DFT results

Within r²SCAN+rVV10, Sr8PdCu2 (space group C2/m) is found to have a nearest neighbours (Cu–Cu) of 2.43 Å, a nearest neighbours (Sr–Pd) of 2.95 Å and a nearest neighbours (Sr–Cu) of 3.12 Å.
Within DFT (r2SCAN), Ag5Ga2Sn2 (space group P-1) is found to have a nearest neighbours (Ag–Ga) of 2.65 Å and a nearest neighbours (Ga–Sn) of 2.89 Å.
Within DFT (r2SCAN), CrSi4V (space group C2/m) is found to have a nearest neighbours (Cr–Si) of 2.49 Å, a nearest neighbours (Si–Si) of 2.49 Å and a nearest neighbours (V–Si) of 2.53 Å.
Within DFT (r2SCAN), BeCN2 (space group I-42d) is found to have a nearest neighbours (C–N) of 1.22 Å and a nearest neighbours (Be–N) of 1.72 Å.